First-principles data

InGaBAl3P6 (Cm, No. 8) was studied in rSCAN, where its hole mass (harmonic mean over directions) equals 0.354 m_e. Within PBE+D3(BJ), W2MoS6 (Cm) is found to have a volume of 17.3 Å³/atom.